Computed values

Si(NHSiH3)(OSiH3)(OH)-NHSiH3 + F⁻ reaction in water (Si–N cleavage, silicon oxynitride cluster model), explicit solvation by 3 further H2O, 1 mol dm⁻³ etchant, associative mechanism as an alternative to the lowest route found | PBE0-D3(BJ)/SMD//B3LYP-D4 (remark: this method missed its lab check; ωB97M-V's Si-N barriers are far below those from measured etch rates) | maximum Gibbs energy rise from the reactants or any minimum to a later transition state at 25 °C: 69.9 kJ mol⁻¹
neutral Al atom interacting with a neutral Tl atom in vacuum, lowest potential curve found, separated-atom asymptote set to zero | scalar-relativistic PBE0 (remark: not checked against measurements) | two-body interaction energy at 0.25 Å separation: 9874.4 eV | two-body interaction energy at 0.3 Å separation: 6342.3 eV | two-body interaction energy at 0.35 Å separation: 4280.1 eV | two-body interaction energy at 0.4 Å separation: 2991.7 eV | two-body interaction energy at 0.45 Å separation: 2136.1 eV | two-body interaction energy at 0.5 Å separation: 1552.5 eV
cubic AuAl2 intermetallic [Fm-3m], N interstitial (N_i), other low-energy N position, 3 Al + 1 Au coordination, distance to nearest ideal Al site 1.51 Å | RPBE on rescaled r2SCAN geometries (remark: not checked against measurements) | energy above the r2SCAN ground-state configuration (N coordinated by 4 Al and 1 Au, ZPE not included): -0.02 eV
neutral He atom interacting with a neutral Au atom in vacuum, energetically most favorable electronic state identified | scalar-relativistic r2SCAN | HOMO energy at 2.4 Å: -6.13 eV | HOMO energy at 2.6 Å: -6.21 eV | HOMO energy at 2.8 Å: -6.26 eV
an isolated pair of neutral H and In atoms, lowest electronic state found, relative to the separate atoms | scalar-relativistic Hartree-Fock (remark: not checked against measurements) | two-body interaction energy at 0.6 Å separation: 65.15 eV | two-body interaction energy at 0.7 Å separation: 39.54 eV | two-body interaction energy at 0.8 Å separation: 24.89 eV | two-body interaction energy at 0.9 Å separation: 15.81 eV | two-body interaction energy at 1 Å separation: 9.746 eV | two-body interaction energy at 1.1 Å separation: 5.601 eV
monoclinic indium gallium zinc oxide InGaZnO4 [P2/m], Os-for-Ga substitution (OsGa), Ga and Zn ordered in rows, charge +3, spin 1, about Cs symmetry, nucleus: Os with 5 O at 1.76 to 2.06 Å, part of the defect and with the most spin | HSE06 | Voronoi atomic spin population ρ: 1.226 electrons | s-orbital spin population in the atom's PAW sphere: 0.067 electrons | Np↑ − Np↓ in the atom's PAW sphere: 0.007 electrons | d contribution to the site's PAW-sphere spin magnetisation: 1.234 electrons | atomic f spin population ρf (PAW sphere): -0.007 electrons
W(110) (clean surface), reaction Mo(NMe2)4 → C8H23MoN4* + H* (by C-H scission; Mo(NMe2)4 = tetrakis(dimethylamido)molybdenum) at a full inhibitor layer of aniline (bound by aniline → C6H6N* + ½ H2; 2.0 per nm²), supercell area of 1.48 nm² | r2SCAN+rVV10 (remark: an unconfirmed saddle) | TS bond length of the reacting C–H pair: 1.47 angstrom | TS bond length of the reacting H–W pair: 1.83 angstrom | TS bond length of the reacting C–W pair: 2.51 angstrom
amorphous multicomponent oxide with In, Ga and Zn cations in a mole ratio of 1:2:1, Zn atom (bonded to 5 O at 1.94 to 2.44 Å), pristine structure from quench run 1 | r2SCAN (remark: such values missed their lab check; a learned potential made the glass) | zinc-67 quadrupolar coupling C_Q: 19.7 MHz | EFG asymmetry parameter η: 0.10
a-TiO2 with an OH site density of 4.1 sites/nm², HfCl4 adsorbed on a full inhibitor layer of 3-hexyne (bound by hexyne + H* → C6H11*; 2.7 per nm²), less one molecule per cell,, supercell area of 1.46 nm² | rev-vdW-DF2//r2SCAN+rVV10 (remark: not checked against measurements; one patch of a glass that a learned potential made) | energy change on adsorption of the intact molecule (negative if bound): -1.90 eV
displacement of 2 H2O from [Cd(H2O)7]²⁺(aq) by H2PO4⁻(aq) to form [Cd(H2PO4)(H2O)5]⁺(aq), ligand, in any protonation state: phosphate | ωB97M-V/SMD//B3LYP-D4 with 12 explicit outer waters plus a DLPNO-CCSD(T) correction found without them (remark: the same calculation in ωB97M-V/SMD missed its lab check; the method's mean absolute error on like measurements is 2.3 log units) | common logarithm of the equilibrium binding constant at 25 °C: 3.1
cubic ruthenium silicide RuSi [Pm-3m], O trapped at a vacancy of Ru, O coordination: 2 Si + 1 Ru | r2SCAN | partial charge on oxygen from Bader analysis: -1.57 e | O Bader volume: 10.0 Å^3
charge-compensated wurtzite AlN with 2.08% of the cation sites and 2.08% of the N sites vacant, variable-cell relaxation to zero stress, Al47N47 supercell, single-domain state | r2SCAN+rVV10 | piezoelectric strain constant d33: 6.1 pm/V | piezoelectric strain constant d31: -2.5 pm/V | piezoelectric strain constant d15: -2.7 pm/V | d33,f piezo coefficient of a clamped thin film (c-axis direction): 4.60 pm/V
zinc blende GeSi [F-43m], vanadium interstitial, ordered compound, not a random alloy, M_tot(q = +1) = 2 μB, M_tot(q = 0) = 1 μB, q = +1 in a local, not global, energy minimum | HISS (remark: a lower electronic state was found; the spin is unsure; such values missed their lab check) | E_abs for electron photoemission to the conduction band from q = 0 (vertical): 0.21 eV | photon energy of vertical emission on hole capture at charge 0, if radiative: 1.14 eV
free-standing Hf0.5Zr0.5O2 slab (parent phase: polar orthorhombic Pca21, orientation: (111), cation layers: 5), polarization along c, alternating Hf/Zr cation planes, 45 Å² surface cell with 1 O added per face in a peroxo configuration | r2SCAN+rVV10 (remark: not checked against measurements) | mean bond length of oxygen with 3 cation neighbours on the positively polarised face: 2.16 angstrom | average Bader charge of 3-fold coordinated O on the positive polar surface: -1.33 e | mean bond length of oxygen with 4 cation neighbours on the positively polarised face: 2.19 angstrom | average Bader charge of 4-fold coordinated O on the positive polar surface: -1.34 e | mean bond length of peroxide O bound to 2 cations (at the polarization's positive face): 2.24 Å | mean Bader charge of peroxide O bound to 2 cations (at the polarization's positive face): -0.70 e
free-standing 2H-WSe2 monolayer with Si at the W site | r2SCAN+rVV10 (remark: such values missed their lab check) | (2-/1-) defect level above the top of the valence band: 1.82 eV | (2-/1-) defect level below the bottom of the conduction band: -0.12 eV | vacuum-referenced (-1/-2) charge transition level: -3.52 eV
gas-phase dissociative electron attachment e⁻ + TiCpBr3 → TiCpBr2 + Br⁻ | PBE0-D3(BJ)//ωB97X-D3(BJ) (remark: not checked against measurements) | minimum energy thermochemically required for the reaction at 0 K: -0.35 eV